RPBE//rev-vdW-DF2 predicts that cyclo[C(CC)CCHCCHCH](ads) + O(ads) → cyclo[C(CC)CCCCHCH](ads) + OH(ads) on Ru(10-11) (remark: not checked against measurements) has a reaction energy (each species adsorbed separately) of 0.92 eV.
RPBE//rev-vdW-DF2 predicts that the surface reaction C₂H₅(ads) + O(ads) → CH₃CH(ads) + OH(ads) on Mo(321) (remark: not checked against measurements) has a reaction energy (each species adsorbed separately) of 0.76 eV.